Crystal & Space group & Method & Absorption cross section per particle volume (C$_{abs}$/V) for a small sphere immersed in water, 400 to 700 nm [μm²/μm³] & Absorption cross section per particle volume (C$_{abs}$/V) for a small sphere immersed in water, 700 to 1350 nm [μm²/μm³] \\
\hline
CoCaC & P2$_{1}$/c & r²SCAN & 17 & 5.2 \\
AgIrScY & F$\bar{4}$3m & r²SCAN & 21 & 8.9 \\
Ni$_{2}$NdSb$_{2}$ & I4/mmm & r²SCAN & 19 & 6.0 \\
SrMg2Al2 & I4/mmm & r²SCAN & 16 & 5.8 \\
WTiB$_{3}$ & Cmcm & r²SCAN & 14 & 4.6 \\
CuRh$_{2}$Ta & P4/mmm & r²SCAN & 6.1 & 2.1 \\
In$_{12}$YCa$_{3}$ & P4/mmm & r²SCAN & 11 & 2.2 \\
Os$_{2}$PrB$_{2}$ & Fddd & r²SCAN & 14 & 4.3 \\
RhNi$_{3}$Ge$_{2}$ & Pmc2$_{1}$ & r²SCAN & 15 & 4.5 \\
MoNb$_{6}$Ta$_{5}$ & Cmmm & r²SCAN & 14 & 4.9 \\
CuIr$_{3}$Hf$_{4}$ & I4/mmm & r²SCAN & 19 & 4.9 \\
Sn$_{5}$BiTe$_{4}$ & I4/mmm & r2SCAN+rVV10 & 8.1 & 1.8 \\
AuZr$_{2}$O & Cmcm & r²SCAN & 17 & 4.3 \\
Al$_{2}$Ga$_{9}$Sr$_{3}$ & Immm & r²SCAN & 11 & 4.8 \\
Ni$_{2}$ZrLa & P4/mmm & r²SCAN & 16 & 6.3 \\
AuCu$_{2}$AsSe$_{4}$ & I$\bar{4}$2m & r²SCAN & 14 & 8.4 \\